| crystal | symmetry | theory | result |
|---|---|---|---|
| Mg2Au6Ga | P42/mnm | r²SCAN | ε_2 at 3 eV excluding the intraband (Drude) term 6.2; ε_2 at 5 eV excluding the intraband (Drude) term 4.5 |
| Sr2AgAu3Bi4 | P-4m2 | r2SCAN+rVV10 | ε_2 at 0.5 eV excluding the intraband (Drude) term 19; ε_2 at 0.75 eV excluding the intraband (Drude) term 11; ε_2 at 1 eV excluding the intraband (Drude) term 19; ε_2 at 1.25 eV excluding the intraband (Drude) term 20; ε_2 at 1.5 eV excluding the intraband (Drude) term 19; ε_2 at 2 eV excluding the intraband (Drude) term 20 |
| Ba3Zn2In2Sn4 | P-3m1 | r²SCAN | ε_2 at 0.5 eV excluding the intraband (Drude) term 6.6; ε_2 at 0.75 eV excluding the intraband (Drude) term 6.3; ε_2 at 1 eV excluding the intraband (Drude) term 13; ε_2 at 1.25 eV excluding the intraband (Drude) term 25; ε_2 at 1.5 eV excluding the intraband (Drude) term 26; ε_2 at 2 eV excluding the intraband (Drude) term 19 |
| BaPtBr5 | C2/c | r2SCAN+rVV10 | ε_2 at 0.5 eV excluding the intraband (Drude) term 0.06; ε_2 at 0.75 eV excluding the intraband (Drude) term 0.22; ε_2 at 1 eV excluding the intraband (Drude) term 0.42; ε_2 at 1.25 eV excluding the intraband (Drude) term 0.51; ε_2 at 1.5 eV excluding the intraband (Drude) term 0.57; ε_2 at 2 eV excluding the intraband (Drude) term 0.92 |
| Sr2CuAu3Zn4 | P-4m2 | r²SCAN | ε_2 at 3 eV excluding the intraband (Drude) term 4.6; ε_2 at 5 eV excluding the intraband (Drude) term 4.7 |
| PdCu4Au | P21/m | r²SCAN | ε_2 at 3 eV excluding the intraband (Drude) term 7.8; ε_2 at 5 eV excluding the intraband (Drude) term 5.2 |
| Sr2Au2SbP | P-6m2 | r2SCAN+rVV10 | ε_2 at 0.5 eV excluding the intraband (Drude) term 5.5; ε_2 at 0.75 eV excluding the intraband (Drude) term 7.0; ε_2 at 1 eV excluding the intraband (Drude) term 4.6; ε_2 at 1.25 eV excluding the intraband (Drude) term 5.4; ε_2 at 1.5 eV excluding the intraband (Drude) term 5.1; ε_2 at 2 eV excluding the intraband (Drude) term 15 |
| ScHfNiIr | F-43m | r²SCAN | ε_2 at 0.5 eV excluding the intraband (Drude) term 81; ε_2 at 0.75 eV excluding the intraband (Drude) term 59; ε_2 at 1 eV excluding the intraband (Drude) term 37; ε_2 at 1.25 eV excluding the intraband (Drude) term 21; ε_2 at 1.5 eV excluding the intraband (Drude) term 13; ε_2 at 2 eV excluding the intraband (Drude) term 10 |
| TiFeGa2 | P4/mmm | r²SCAN | ε_2 at 3 eV excluding the intraband (Drude) term 13; ε_2 at 5 eV excluding the intraband (Drude) term 16 |
| La2Rh5Zn2Bi | P4/mbm | r²SCAN | ε_2 at 0.5 eV excluding the intraband (Drude) term 50; ε_2 at 0.75 eV excluding the intraband (Drude) term 26; ε_2 at 1 eV excluding the intraband (Drude) term 27; ε_2 at 1.25 eV excluding the intraband (Drude) term 25; ε_2 at 1.5 eV excluding the intraband (Drude) term 20; ε_2 at 2 eV excluding the intraband (Drude) term 21 |
| Hf3NiGa2Al3 | P-62m | r²SCAN | ε_2 at 0.5 eV excluding the intraband (Drude) term 41; ε_2 at 0.75 eV excluding the intraband (Drude) term 19; ε_2 at 1 eV excluding the intraband (Drude) term 25; ε_2 at 1.25 eV excluding the intraband (Drude) term 24; ε_2 at 1.5 eV excluding the intraband (Drude) term 22; ε_2 at 2 eV excluding the intraband (Drude) term 24 |
| Ba2Ag3In4Al | P-4m2 | r²SCAN | ε_2 at 3 eV excluding the intraband (Drude) term 9.6; ε_2 at 5 eV excluding the intraband (Drude) term 4.7 |
| Ca2Mg2Zn | C2/c | r²SCAN | ε_2 at 0.5 eV excluding the intraband (Drude) term 100; ε_2 at 0.75 eV excluding the intraband (Drude) term 64; ε_2 at 1 eV excluding the intraband (Drude) term 41; ε_2 at 1.25 eV excluding the intraband (Drude) term 26; ε_2 at 1.5 eV excluding the intraband (Drude) term 16; ε_2 at 2 eV excluding the intraband (Drude) term 8.5 |
| LaPt7Sb2P2 | I4/mmm | r²SCAN | ε_2 at 3 eV excluding the intraband (Drude) term 14; ε_2 at 5 eV excluding the intraband (Drude) term 6.9 |
| Ca2Rh | C2/m | r²SCAN | ε_2 at 0.5 eV excluding the intraband (Drude) term 32; ε_2 at 0.75 eV excluding the intraband (Drude) term 25; ε_2 at 1 eV excluding the intraband (Drude) term 22; ε_2 at 1.25 eV excluding the intraband (Drude) term 19; ε_2 at 1.5 eV excluding the intraband (Drude) term 17; ε_2 at 2 eV excluding the intraband (Drude) term 13 |
| NiRh3 | I4/mmm | r²SCAN | ε_2 at 0.5 eV excluding the intraband (Drude) term 171; ε_2 at 0.75 eV excluding the intraband (Drude) term 104; ε_2 at 1 eV excluding the intraband (Drude) term 79; ε_2 at 1.25 eV excluding the intraband (Drude) term 78; ε_2 at 1.5 eV excluding the intraband (Drude) term 58; ε_2 at 2 eV excluding the intraband (Drude) term 33 |
| Ag6Au5Zn | Immm | r²SCAN | ε_2 at 3 eV excluding the intraband (Drude) term 5.0; ε_2 at 5 eV excluding the intraband (Drude) term 4.3 |
| Pt2CoGa | I4/mmm | r²SCAN | ε_2 at 3 eV excluding the intraband (Drude) term 18; ε_2 at 5 eV excluding the intraband (Drude) term 6.5 |
| SmRhIn | P-62m | r²SCAN | ε_2 at 3 eV excluding the intraband (Drude) term 13; ε_2 at 5 eV excluding the intraband (Drude) term 6.7 |
| Mg3TaPt4 | P4/mmm | r²SCAN | ε_2 at 0.5 eV excluding the intraband (Drude) term 66; ε_2 at 0.75 eV excluding the intraband (Drude) term 41; ε_2 at 1 eV excluding the intraband (Drude) term 39; ε_2 at 1.25 eV excluding the intraband (Drude) term 39; ε_2 at 1.5 eV excluding the intraband (Drude) term 31; ε_2 at 2 eV excluding the intraband (Drude) term 15 |
| CaTiIr2 | P4/mmm | r²SCAN | ε_2 at 3 eV excluding the intraband (Drude) term 17; ε_2 at 5 eV excluding the intraband (Drude) term 11 |
| La3Pt4Ga2 | C2/m | r²SCAN | ε_2 at 3 eV excluding the intraband (Drude) term 10; ε_2 at 5 eV excluding the intraband (Drude) term 9.3 |
| TiTaCrCo | F-43m | r²SCAN | ε_2 at 0.5 eV excluding the intraband (Drude) term 63; ε_2 at 0.75 eV excluding the intraband (Drude) term 65; ε_2 at 1 eV excluding the intraband (Drude) term 55; ε_2 at 1.25 eV excluding the intraband (Drude) term 40; ε_2 at 1.5 eV excluding the intraband (Drude) term 33; ε_2 at 2 eV excluding the intraband (Drude) term 29 |
| Ni3Ir | Imm2 | r²SCAN | ε_2 at 0.5 eV excluding the intraband (Drude) term 130; ε_2 at 0.75 eV excluding the intraband (Drude) term 81; ε_2 at 1 eV excluding the intraband (Drude) term 62; ε_2 at 1.25 eV excluding the intraband (Drude) term 52; ε_2 at 1.5 eV excluding the intraband (Drude) term 45; ε_2 at 2 eV excluding the intraband (Drude) term 29 |